Q: What does HISS give for the (110) surface of Y5P4S [I4/m] (12.5 Å film)?
A: The density of states N(E) averaged over approximately EF ± 0.2 eV is 0.162 states/eV per atom.

Q: What does HSE06 hybrid DFT give for the (11-20) surface of Nb4InB2P [P-6m2] (4.9 Å film)?
A: The density of states N(E) averaged over approximately EF ± 0.2 eV is 0.341 states/eV per atom.